Computed values

When the (10-1) surface of Ta11Ga4 (P2/m) is calculated with r2SCAN (remark: on the Ta3Ga side of (10−1), next to Ta), the energy of H2's fragments side by side in r2SCAN is -1.84 eV. We ran the free ion's multiplets on Sm3SbO3 (C2/m) and found that its free f ion's effective moment at 300 K is 1.6 μB. We ran r²SCANh on Rh2Cd2B (Cmcm) and found that its volume is 14.3 Å³/atom. We ran r²SCAN+rVV10 on SrAg2Sn2(112) (I4/mmm) and found that its work function is 4.23 eV. We ran DD-r²SCANH with spin-orbit coupling on Cu2GaAlS4 (I-4) and found that its calculated band gap is 2.88 eV. We ran r2SCAN on Ag2MgSnS4(001) (I-42m) (remark: may be polar) and found that its surface energy is 1.11 J/m2. We ran r²SCAN+rVV10 on Sc4SbTe3 (P63/mmc) and found that its mean surface energy of the equilibrium shape is 0.906 J/m², its share of the equilibrium shape on its main form of face is 42 %, its flatness of the equilibrium shape is 1, its elongation of the equilibrium shape is 1.19, its sphericity of the equilibrium shape is 0.94 and its formation energy of a 5 nm particle is -1.144 eV per atom. We ran r2SCAN on Hf2Ni3Cu4 (C2/m) and found that its shear modulus is 82 GPa and its Young's modulus is 212 GPa. We ran r2SCAN on the (10-13) surface of TaBeB (P63/mmc) and found that its work function is 4.37 eV. When ScTaC2 (R-3m) is calculated with the RPA on formation and cohesion (on r²SCAN's orbitals), the formation energy by the RPA is -0.83 eV per atom and the cohesive energy by the RPA is 7.38 eV per atom. When ErAlO3 perovskite is calculated with r2SCAN, the volume is 10.0 Å³/atom. We ran r2SCAN on TiV2C3(131) (C2/m) and found that its surface energy is 1.47 J/m2.